Calculated properties

compound  system  theory  remark  (+1/0) charge transition level above the VBM of amorphous Si₃N₄ [eV]
near-interface P_Si defect on a Si DB site (three N neighbors) in the SiO₂/Si₃N₄ stack  2.0 angstroms inside the Si₃N₄ (amorphous) from interface 1  TASK  one site in one model; one charge is only metastable; the glass itself may hold the carrier; the same calculation in HSE06 missed its lab check  -0.25